Computed values

isolated slab with 6 metal-atom layers built from bulk ferroelectric Pca21 HfO2 in the (100) orientation, polar axis [001], HCl-covered surfaces (2 HCl/25 Å² each) by r²SCAN+rVV10 (remark: not checked against measurements) => mean cation q_Bader (cation layer 1 from the surface, two-face average) 2.62 e, mean cation q_Bader (cation layer 2 from the surface, two-face average) 2.66 e, mean cation q_Bader (cation layer 3 from the surface, two-face average) 2.66 e